Q: What does r2SCAN give for Pt₄CuZn₅ (space group No. 123)?
A: The occupation n_5d per Pt atom is 9.3, the band center ε_5d − E_F of occupied Pt states is -3.47 eV, the occupation n_3d per Cu atom is 9.8, the band center ε_3d − E_F of occupied Cu states is -3.45 eV, the occupation n_3d per Zn atom is 10 and the band center ε_3d − E_F of occupied Zn states is -7.54 eV.